gaseous Ge(NH2)4 by ωB97X-D3(BJ) => net dipole moment 0.00 D
the gas-phase oxidative addition Pt(acac)2 + CH3CH2I → Pt(C2H5)(acac)2I, acac: acetylacetonate by ωB97X-D3(BJ) => S(TS) − S(separated reactants) at 298 K and 1 bar on the singlet spin surface -156.0 J/(mol K), change in zero-point energy on going from the free reactants to the singlet transition state -5.5 kJ/mol
B3 (zinc blende) Al0.67Sc0.33N with 2.08% of the anion sites substituted by As, stress-free, one quasi-random Al32Sc16N47As cell by DFT-LDA (remark: the same calculation in HSE06 missed its lab check) => theoretical band-gap energy (counting any defect levels) 2.01 eV
H_i near the a-Al2O3/1L-MoS2 interface, 0.1 Å into the monolayer MoS2 from interface 2, bonded to 1 O at charge +1, bonded to 1 Al at charge -1, Fermi level at the VBM of monolayer MoS2, against H2 molecules by HSE06+D3(BJ) (remark: one site in one model; not checked against measurements) => formation energy (q = -1) 3.46 eV
VN (Fm-3m), in tension along [111], other stresses relaxed by RPBE (remark: the same calculation in r2SCAN missed its lab check; in r2SCAN the structure is unstable, or nearly so, even before it's strained; another distortion may set in much earlier; earlier instabilities weren't tested) => tensile σ_ideal (first true-stress peak) 99.6 GPa
the reaction NH* + O* → OH* + N* on Rh(100) by optB88-vdW//rev-vdW-DF2 (remark: the same calculation in rev-vdW-DF2 missed its lab check) => reaction barrier referenced to the separately adsorbed reactants 1.07 eV
fcc Al Σ11 (332)[1-10] symmetric tilt grain boundary containing Mg solute, one solute atom per 1.12 nm² by r2SCAN meta-GGA (remark: this method missed its lab check) => E_seg at the most favorable segregation site, relative to a substitutional site in bulk Al (negative if bound) -0.25 eV
AlH2Cp adsorbed on Al/Ru-terminated RuAl(110) by optB88-vdW//rev-vdW-DF2 (remark: the same calculation in rev-vdW-DF2 missed its lab check on binding energies; an adsorbate's ring lies on the surface, and has nearly left its metal) => ΔG_ads (harmonic approximation, 200 °C, 10 Pa) -2.61 eV, ΔG_ads (harmonic approximation, 300 °C, 10 Pa) -2.31 eV, ΔG_ads (harmonic approximation, 400 °C, 10 Pa) -2.02 eV
Nb (Im-3m), free-standing 0.7 nm thick (110) film, 3 atomic layers, with 6.4 O atoms/nm² adsorbed in an ordered layer on the top face by r2SCAN meta-GGA => geometry-optimised interlayer separation (layers 1 and 2 from the top) 2.356 Å, geometry-optimised interlayer separation (layers 2 and 3 from the top) 2.248 Å
a-In-Ga-Zn-O (In:Ga:Zn = 5:1:6) containing an F_i defect, at a site where it rests at charge -1 as a fluoride ion, with F bonded to Ga at 2.02 Å, In at 2.33 Å, Zn at 2.45 Å, Fermi level at the conduction band minimum, against ½F2 by r2SCAN meta-GGA (remark: a learned potential made the glass; not checked against measurements; one site in one model; includes a lasting rearrangement of the glass) => defect formation energy, q = -1 -3.16 eV
threefold-coordinated Ge atom with one dangling bond and three Ge neighbours, near the interface between SiO2 and Ge(001), 1.1 Å into the Ge from interface 2, total charge 0, reaction: Ge• + H2O → Ge-OH + H by HSE06 hybrid DFT (remark: one path at one site in one model; the released atom ends up bonded, not free; a higher saddle may be missing; not checked against measurements) => ETS − EIS 1.86 eV, activation energy of the reverse reaction 0.66 eV
bare tetragonal SrTiO3(001), SrO-ended, ordered monolayer of the sulfonic acid C18H38O3S (R-SO3H → RSO3* + H*, R = octadecyl, H* on a surface anion), 3.3 molecules per nm², 1 per cell by r²SCAN+rVV10 on rev-vdW-DF2 geometries (remark: not checked against measurements) => ΔE_rxn per molecule (vs uncoated surface + gas, negative if favourable) -4.48 eV
ligand-exchange pathway from B(CH3)3 + GeH4 to BH(CH3)2 + GeH3CH3 in the gas phase by PBE0-D3(BJ)//ωB97X-D3(BJ) (remark: not checked against measurements) => 298 K reaction enthalpy 25.8 kJ/mol
the reaction SiH3N(CH3)2* → SiH2N(CH3)2* + H* on Si-terminated CoSi2(111) precovered with 3.6 N(CH3)2 per nm², 1.12 nm² cell by harmonic transition-state theory on RPBE//rev-vdW-DF2 (remark: may be too fast, as any rise to the separated fragments isn't counted; the reactant is unbound in this method, so this means little) => lg(k_fwd/s⁻¹) at 200 °C -0.6, lg(k_fwd/s⁻¹) at 300 °C 1.5, lg(k_fwd/s⁻¹) at 400 °C 3.0
Al₃Y (#194), aluminum-site chlorine by DFT (PBEsol) (remark: not checked against measurements) => relative formation energy of Cl (most stable site = 0) under extreme Al-rich conditions, at which a native defect forms at no energy cost 0.02 eV
breaking of the Si-C bond in a cluster model of SiC or SiCO, Si(OH)3-CH2SiH3, by H2O in the aqueous phase, 6 further explicit waters, in pure water, associative path by PBE0-D3(BJ)/SMD//B3LYP-D4 (remark: this method missed its lab check) => Gibbs free energy of the reactant complex relative to the separated reactants at 25 °C 1.3 kJ/mol, G_rel of the intermediate (adduct, 25 °C, separated reactants as reference) 64.4 kJ/mol, Gibbs energy at 25 °C of the second activated complex (Si–C bond scission and 2 hydrogen transfers) taking the separated reactants as zero 166.2 kJ/mol, Gibbs free energy of the product complex relative to the separated reactants at 25 °C -68.6 kJ/mol
amorphous In-Ga-Zn oxide (In:Ga:Zn = 1:1:2), O atom (neighbours Ga at 1.92 Å (which has 4 O), Ga at 1.99 Å (4 O), In at 2.10 Å (5 O), Zn at 2.32 Å (4 O); 3.8 Å from the defect) at an O vacancy (charge +2; the missing O was bonded to 2 Ga and 1 Zn; nearest metals Zn at 1.9 Å, Ga at 2.2 Å, Zn at 2.5 Å, Zn at 2.6 Å and Ga at 2.9 Å), 1 eV broadening, energy scale calibrated to ZnO's measured peak by LAK with a full core hole on r²SCAN geometries (remark: not checked against measurements; a learned potential made the glass; includes a lasting rearrangement of the glass) => cross section at the 1st of 3 maxima in the O K-edge NEXAFS spectrum 1.03 Mb, σ_abs at O K-edge peak 2 of 3 0.85 Mb, peak absorption cross section σ_peak at the oxygen K edge (3rd peak out of 3) 0.37 Mb
P_i at the Σ3(111)[1-10] STGB in bcc W, one P atom per 0.17 nm² of boundary, pulled along its normal at 0 K with the lateral lattice held, 30-site bicrystal 4.5 Å across at its narrowest with boundaries 14 Å apart, strain counted from the clean bicrystal's length, tension positive by DFT (PBEsol) => normal stress at 14.25% strain 26.2 GPa
wurtzite gallium nitride, Cd_Ga-Cd_Ga, net spin 3 μB at charge +1 and 2 μB at charge 0 by HSE06 hybrid DFT (remark: the spin is unsure; such energies were too low in their lab check) => classical (Franck-Condon) emission energy for radiative electron capture at charge +1 2.80 eV, vertical photoionization energy for hole emission from charge state +1 0.41 eV
intermediate species in Ge–O bond rupture through attack of OH⁻ on Ge(OH)3-OGe(OH)3 (a molecular model of GeO2) in aqueous medium, 2 further explicit waters, etchant at 1 mol/L, associative path; at this point: adduct by ωB97M-V/SMD//B3LYP-D4 => Wiberg bond index of the Ge–O bond to the leaving group 0.52, partial charge on the central Ge from IAO population analysis 1.71 e, net atomic charge of the leaving O from IAO population analysis -0.95 e
hafnon (hafnium silicate), Cu_Hf defect, charge -1, spin 1, about C2v symmetry, nucleus: Hf with 8 O at 2.12 to 2.29 Å, 3.45 Å from the atom with the most spin, mean of 2 alike by DD-PBE0 on HSE06 geometries (remark: hardly checked against measurements for such a metal; the isotropic part lacks core polarization) => isotropic hyperfine coupling constant of ¹⁷⁷Hf -3.64 MHz, ¹⁷⁷Hf anisotropic hyperfine parameter b (A∥ = a + 2b) 0.19 MHz
monoclinic HfO2 (P21/c), N on O's site next to N on O's site, in its lowest form at each charge by r2SCAN meta-GGA (remark: the spin is unsure; not checked against measurements) => ΔV_rel (q = +2, EF = EV) 3.9 Å^3, trace of the relaxation volume tensor for q = +2, EF at the CBM 5.7 Å^3
gaseous Ti(SH)4, name: tetrakis(sulfanyl)titanium by binary-encounter-Bethe (BEB) theory on G0W0 levels//ωB97X-D3(BJ) (remark: not checked against measurements) => total ionization cross section at an incident electron energy of 70 eV 20.7 Å², total ionization cross section at an incident electron energy of 100 eV 19.4 Å², total ionization cross section at an incident electron energy of 200 eV 14.7 Å², total ionization cross section at an incident electron energy of 500 eV 8.28 Å², total ionization cross section at an incident electron energy of 1000 eV 4.94 Å²
the gas-phase reaction FeCp2 + HF → FeCpF + CpH by transition-state theory on ωB97M(2)//PBE0-D3(BJ) (remark: not checked against measurements; far from the other functionals; the products need a change of spin; the barrier from the reactants' complex may be much higher) => log10(k′/s⁻¹), with k′ the pseudo-first-order rate constant at 100 Pa co-reactant and 200 °C -28.0, log10(k′/s⁻¹), with k′ the pseudo-first-order rate constant at 100 Pa co-reactant and 300 °C -22.2, log10(k′/s⁻¹), with k′ the pseudo-first-order rate constant at 100 Pa co-reactant and 400 °C -18.2